Simulation summary

We ran r²SCAN ΔSCF on Ge on Y's site next to Hf on Y's site in cubic Y2O3 [Ia-3] (charge -2, on the Y site with 6 O at 2.28 Å and the Y site with 6 O at 2.25 to 2.33 Å, atom: Hf with 6 O at 1.97 to 2.22 Å, part of the defect) (remark: such values missed their lab check, which had only other elements; the frozen core may make Hf's shifts 10 to 20% too large) and found that its initial-state part of the Hf 4f shift (relative to Hf on Y's site at charge +1) is -1.20 eV.